Task: estimate the DFT-r2SCAN result for a hexagonal yttrium disilicide(11-20) slab.
Answer: E_vac − E_F 3.79 eV
Experiment gives YSi2 (phase not stated) a work function of 3.2 eV (thermionic emission).

Task: estimate the DFT-r2SCAN result for Zr5S2 (space group C2/c, #15).
Answer: bulk modulus B_0 125 GPa

Task: estimate the rev-vdW-DF2 result for BiTiH (space group P4/nmm, #129).
Answer: calculated density 8.47 g cm⁻³, energy relative to competing phases 3 meV/atom and Fermi-level density of states 0.60 per eV per atom

Task: estimate the DFT-r2SCAN result for a Cu2SmGe2(103) slab (space group I4/mmm, #139) (remark: on (103), N next to Cu and Sm, H to Ge and Sm).
Answer: r2SCAN final-state (FS) energy of NH3 split into neighbouring adsorbates -0.31 eV